Computed values

At the r2SCAN meta-GGA level, Pa2Ru2Sn (I4/mmm) shows a density of 11.71 g/cm³, an energy above competing phases of 210 meV/atom, a cohesive energy of 6.14 eV/atom and a states at Fermi level of 0.72 per eV per atom.
At the r²SCAN+rVV10 level, Ti3N3IBr2 (Pmmn) (spin-paired calculation) shows a formation energy of -1.55 eV per atom.
At the r2SCAN meta-GGA level, LaCoH6 (R-3m) shows a volume of 8.4 Å³ per atom.
According to DFT (PBE), MgZr3Cu4 (Im-3m) has a volume of 17.2 Å³ per atom.
According to DFT (PBE), Cs2LaIO6 (Fm-3m) has a net magnetic moment of 0.00 μB per atom.
At the r2SCAN meta-GGA level, Y2RuRh (Fm-3m) shows a formation energy of -0.60 eV per atom.
According to r2SCAN meta-GGA, Ag2GeS3 (Cc) has an electronic permittivity by r2SCAN of 6.85.
At the HSE06 hybrid DFT level, Y4O4S3 (Amm2) shows a computed least direct gap of 3.09 eV.
According to r²SCAN+rVV10, Cu5Se2S10 (P2/m) has a formation energy of -0.15 eV per atom.
At the HSE06 hybrid DFT level, CsK3F4 (R-3m) shows a volume of 21.3 Å³ per atom.
According to HSE06 hybrid DFT, Ba3Ir(CN)3 (R-3c) has a computed band gap of 0.12 eV.
At the r2SCAN meta-GGA level, CaTcSiO5 (C2/c) shows a density of 4.31 g/cm³, an energy above competing phases of 1 meV/atom and a cohesive energy of 6.07 eV/atom.